DFT results

crystal & case & functional & remark & reaction energy at infinite separation of the adsorbed species [eV] \\
\hline
reaction Al(CH3CH(CH2)CH3)2(iPr-amd)* → Al(CH3CH(CH2)CH3)2* + iPr-amd* on Al/Co-terminated CoAl(110) & iPr-amd: N,N'-diisopropylacetamidinate & RPBE//rev-vdW-DF2 & this method puts whole depositions too far uphill & -0.82 \\
Zn(C$_2$H$_5$)F* → Zn(C$_2$H$_5$)* + F* on Mo(110) & - & optB88-vdW//rev-vdW-DF2 & this method puts whole depositions too far uphill & -0.48 \\
CHC* → C2* + H* on Rh(211) & - & RPBE//rev-vdW-DF2 & not checked against measurements & 0.48 \\
hydrogenation of the surface acac ligand to Hacac* by NH$_3$*, leaving NH$_2$*, on Ru(10-11) & Hacac: acetylacetone (enol), acac: acetylacetonate & rev-vdW-DF2 & not checked against measurements & 0.40 \\